Simulation summary

## Ti$_5$Ga$_2$Sn (Fmmm), Al$_{Sn}$ defect, 1/4 substitution
r²SCAN results
lattice parameter a: 9.700 Å
unit-cell parameter b: 9.737 Å
c lattice constant: 11.53 Å
mean distance between the dopant and its 10 nearest neighbours: 2.785 Å
volumetric strain based on volume per atom: -0.914 %

## Ta10W (C2/m), (001) surface, 12.3 Å film
HSE03 results
remark: doubtful: it includes the strain energy of another functional's geometry
surface energy: 2.98 J/m2

## PdNiSn (P$\bar{6}$2m), (10$\bar{1}$0)-oriented surface, 6.1 Å thick layer
SG4 results
remark: doubtful: it includes the strain energy of another functional's geometry
surface energy: 1.63 J/m2

## Ag$_2$Al$_2$S$_3$Te (C2)
HSE06 results
ΔH$_f$: -0.78 eV atom⁻¹

## Nb$_3$AgHg (Fmm2)
LDA results
remark: doubtful: it includes the strain energy of another functional's geometry
excess enthalpy over a mechanical mixture of I4/mmm Nb$_3$Ag$_2$ and I4/mmm Nb$_3$Hg$_2$: -23.53 meV per atom

## Ba$_3$La$_6$CoCu$_2$ (P$\bar{3}$1m)
HISS results
density of states within about 0.4 eV of the Fermi energy: 1.380 states/eV per atom

## Ru6Pt (R-3m), (10-11) surface, 9.3 Å film
PBEsol results
surface energy: 3.13 J/m2

## KTaO3 (Pm-3m), Mg substituting for K, 1 in 8
PBEsol results
remark: doubtful: the cell's symmetry or starting geometry may have kept it from a lower structure
substitution energy: 1.34 eV

## francium potassium aluminum chloride Fr2KAlCl6 (Fm-3m), (110) slab, 7.5 Å thin film
HSE06 results
computed direct gap E$_g$,dir: 5.211 eV

## La$_2$NiAu$_3$Ge$_4$ (P$\bar{4}$m2), neutral V$_{Ge}$ defect (site 2 of 3), simulation box of 30 atoms
HSE12s results
density of states within about 0.4 eV of the Fermi energy: 0.393 states/eV per atom

## Ni$_2$GaSi (P4/mmm)
WC results
density of states within about 0.2 eV of the Fermi energy: 0.240 states/eV per atom
Fermi velocity averaged over the Fermi surface: 7.817 10⁵ m/s

## SnGeS$_2$Se$_2$ (Cm)
HSE06+D3 results
computed bandgap: 1.18 eV